DFT results

compound; space group; system; method; energy relative to the unstrained cell [meV/atom]; mean in-plane stress, positive in tension [GPa]
In4AsSb3; Pmm2; +1% biaxial strain in the (001) plane; r2SCAN; 1.271; 0.570